First-principles data

## α-LiFeO2-type LiInO2
DFT (PBEsol) results
atomic volume: 10.9 Å^3/atom

## Ca3In6BiSb2 (C2/m, monoclinic)
hybrid DFT (HSE06) results
E_f: -0.44 eV per atom

## Rb2MoI4Br2 (I4/mmm, tetragonal)
BEEF-vdW results
magnetic moment per atom: 0.22 μ_B/atom

## LuZrGe (P4/nmm, tetragonal)
DFT (PBEsol) results
bulk resistivity × MFP, basal plane: 14.34 10⁻¹⁶ Ω m²
(ρλ)_c: 27.48 10⁻¹⁶ Ω m²
Poisson's ratio (Voigt–Reuss–Hill average): 0.282
isotropic aggregate VP: 4.219 km/s
transverse acoustic velocity vT in polycrystalline form: 2.325 km/s
Debye temperature from elastic wave velocities: 277.8 K